compound	system	method	remark	result
α-cristobalite SiO2(101) surface with 4.9 single silanol groups per nm²	band of the Si-O stretch of OH bonded to Si (mixed with the motion of the slab's own bonds; one mode per cell) at the reacting site after the step O-H* + Hf(OMe)4 → O-Hf(OMe)3* + MeOH, 1.6 nm² cell	r²SCAN+rVV10	the product may have lower forms	average bond length for the stretching mode 1.615 Å; longitudinal Cartesian force constant between the bonded atoms 28.0 eV/Å²; relative contribution of the named vibration to the band 75 %
H-passivated Si(111) surface with one H bonded to each top-layer Si	band of the Si-H stretch of SiH bonded to three Si (9 modes per cell), 1.2 nm² cell	DFT (PBEsol)	-	average bond length for the stretching mode 1.509 Å